Calculated properties

ZrPtSe4 [P-3m1, No. 164] / PBE+D3(BJ) / D_calc 7.519 g cm⁻³ / mean nearest-neighbour (NN) spacing 2.601 Å / lattice parameter a 3.741 Å / lattice constant c 21.95 Å / average of the 6 shortest interatomic distances from the Zr site 2.689 Å
Si4Ge2CSn [P3m1], P3m1 order with 23% unlike pairs / PBEsol / D_calc 4.109 g cm⁻³ / mean nearest-neighbour (NN) spacing 2.241 Å
ordered Si0.5Sn0.5 [P63mc, No. 186] / PBE / D_calc 4.369 g cm⁻³ / mean nearest-neighbour (NN) spacing 2.623 Å / lattice parameter a 4.277 Å / lattice constant c 7.043 Å / minimum pair distance r_min around Sn sites 2.623 Å
Au [Im-3m, No. 229] / PBEsol / D_calc 18.84 g cm⁻³ / mean nearest-neighbour (NN) spacing 2.825 Å / lattice parameter a 3.262 Å / average of the 8 shortest interatomic distances from the Au site 2.825 Å [observed: Au (Fm-3m): density = 19280 kg/m³ (bulk)]
LaScP [I4/mmm] / PBEsol / D_calc 5.268 g cm⁻³ / mean nearest-neighbour (NN) spacing 2.879 Å / lattice parameter a 4.170 Å / lattice constant c 15.58 Å / average of the 9 shortest interatomic distances from the P site 2.962 Å
Ag2S [Pn-3m, No. 224] / LDA / D_calc 5.646 g cm⁻³ / mean nearest-neighbour (NN) spacing 2.279 Å / lattice parameter a 5.263 Å / average of the 4 shortest interatomic distances from the S site 2.279 Å [observed: Ag2S (acanthite, P21/c): density = 7.2 g/cm³]
Zr3Nb3CN5 [Cm, No. 8] / PBEsol / D_calc 7.837 g cm⁻³ / mean nearest-neighbour (NN) spacing 2.195 Å / lattice parameter a 12.15 Å / length of lattice vector b 3.086 Å / lattice constant c 7.595 Å / angle between the a and c axes of the conventional cell 109.3 degrees
NbO2 [I4/mmm, No. 139] / PBEsol / D_calc 5.196 g cm⁻³ / mean nearest-neighbour (NN) spacing 1.940 Å / lattice parameter a 8.927 Å / lattice constant c 4.007 Å / average of the 4 shortest interatomic distances from the Nb site 1.968 Å [observed: NbO2 (tetragonal, I41/a): density = 5.9 g/cm³ (theoretical density)]
Os2HgZn4Ga [R-3m, No. 166] / PBE / D_calc 12.55 g cm⁻³ / mean nearest-neighbour (NN) spacing 2.643 Å / lattice parameter a 4.391 Å / lattice constant c 21.69 Å / average of the 8 shortest interatomic distances from the Hg site 2.718 Å
NbMo3 [R-3m] / r²SCAN / D_calc 9.779 g cm⁻³ / mean nearest-neighbour (NN) spacing 2.758 Å / lattice parameter a 9.005 Å / lattice constant c 2.762 Å / average of the 8 shortest interatomic distances from the Nb site 2.759 Å
cubic Rb3Bi [Fm-3m], +0.8% uniaxial strain along [110] / r²SCAN / D_calc 4.221 g cm⁻³ / mean nearest-neighbour (NN) spacing 3.897 Å / shortest Rb–X distance (X in the first shell) 3.896 Å / distance from rubidium to the furthest atom in its first coordination sphere 3.910 Å / mean transverse strain ε_trans -0.231 % [observed: unstrained Rb3Bi (cubic, Fm-3m): density = 4.27 g/cm³ (X-ray density)]
Cs2SnI6 [Fm-3m], -2% uniaxial strain along [001] / r²SCAN / D_calc 4.609 g cm⁻³ / mean nearest-neighbour (NN) spacing 3.167 Å / shortest I–X distance (X in the first shell) 2.876 Å / distance from iodine to the furthest atom in its first coordination sphere 2.888 Å / mean transverse strain ε_trans 0.784 %